Calculated properties

optB88-vdW//rev-vdW-DF2 gives SiFI2* dissociation to SiI2* + F* on Ni-terminated δ-Ni2Si(100) (cell axes ordered b < a < c) (remark: the same calculation in rev-vdW-DF2 missed its lab check) an energy barrier for the surface reaction from the adsorbed initial state of 1.51 eV. PBEsol on HSE06 geometries gives the model's 3 O atoms bonded to two Hf in the amorphous HfO2 in a stack of HfO2 on In-terminated InP(001) (remark: atoms' shifts narrowly missed their lab check; one small model of the interface) a mean O 1s chemical shift (initial state) from the average binding energy in the bulk-like region of the amorphous HfO2 of -0.50 eV, a minimum initial-state ΔBE(O 1s) vs. mean line in the a-HfO2 interior of -0.76 eV and a maximum initial-state O 1s core-level shift relative to the mean line inside the amorphous HfO2 of -0.14 eV.